Simulation summary

Within DFT (LDA), Ir substituting for Si in SrSiO3 (Pm-3m) (25% Ir) is found to have a net spin magnetisation per cell of 1 Bohr magnetons and a highest spin moment of any atom of 0.494 Bohr magnetons. The (010) surface of LiLa2O3H (Immm) (3.7 Å film) was studied in DFT-HSE06, where its z_max − z_min of the slab's atomic positions equals 2.547 angstrom and its minimum interatomic distance equals 1.780 angstrom.